Simulation summary

crystal & system & functional & remark & result \\
\hline
an O vacancy near the interface of SiO2 on relaxed Si0.25Ge0.75(001) & 3.1 Å into the amorphous SiO2 from interface 1, at a site bonded to 2 Si & HSE & one site in one model; one charge is only metastable; not converged with the cell's size; this method missed its lab check & thermodynamic charge-state transition energy (+2/0) measured from the valence band top of amorphous SiO$_{2}$ 2.68 eV; trap level (+2/0) below E$_{C}$ of a-SiO$_{2}$ 4.79 eV; thermodynamic charge-state transition energy (+1/0) from the valence band top of Si$_{0.25}$Ge$_{0.75}$ -2.65 eV; trap level (+1/0) below E$_{C}$ of Si$_{0.25}$Ge$_{0.75}$ 3.48 eV; thermodynamic charge-state transition energy (+1/0) measured from the valence band top of amorphous SiO$_{2}$ 1.71 eV; trap level (+1/0) below E$_{C}$ of a-SiO$_{2}$ 5.77 eV \\
interstitial H near the interface of SiO2 on relaxed Si0.75Ge0.25(001) & 5.8 Å from interface 2 in a-SiO$_{2}$, bonded to 1 O for q = +1 and to 1 Si for q = -1 & HSE & one site in one model; one charge is only metastable; its depth differs with its charge; this method missed its lab check & thermodynamic charge-state transition energy (0/-1) measured from the valence band top of amorphous SiO$_{2}$ 3.95 eV; trap level (0/-1) below E$_{C}$ of a-SiO$_{2}$ 3.52 eV \\
O vacancy near the amorphous SiO$_{2}$/β-Ga$_{2}$O$_{3}$($\bar{2}$01) interface & 0.4 Å from interface 2 in a-SiO$_{2}$, coordinated by 2 Ga and 1 Si & HSE & one site in one model; this method missed its lab check & thermodynamic charge-state transition energy (+1/0) measured from the valence band top of amorphous SiO$_{2}$ 4.01 eV; trap level (+1/0) below E$_{C}$ of a-SiO$_{2}$ 3.46 eV \\